boron nitride (F4̄3m), Mg(B)–C(N) complex, charge +1, spin 1/2, about C1 symmetry, nucleus: B with 4 N at 1.53 to 1.56 Å, 1.53 Å from the atom with the most spin, mean of 2 alike by r²SCAN on HSE06 geometries (remark: probably depends on the cell's size) → quadrupole coupling eQVzz/h of ¹¹B -0.33 MHz, net spin on the atom (in its Voronoi cell) -0.003 electrons